Simulation summary

Compound; Space group; Functional; Result
At2CsFr; P4/mmm; optB86b-vdW; electron effective mass 0.21 m0
Nb5Ni; P4/mmm; DFT-PBEsol; bulk modulus 190 GPa